According to HSE06, KH2PO4 [P21/c, No. 14] has a calculated band gap of 7.31 eV. When KH2PO4 (I-42d) is measured, the band gap is 7.0 eV (298 K).
According to r2SCAN, Pd3Zn2 [P4/mmm, No. 123] has a states at the Fermi level of 0.28 per eV per atom.